tetragonal ordered PbTe0.5S0.5 (P4/mmm) was studied in PBE (remark: doubtful: the cell and its end members may not have kept one structure), where its energy of mixing from PbTe and PbS in the Fm-3m structure equals 81.92 meV/atom.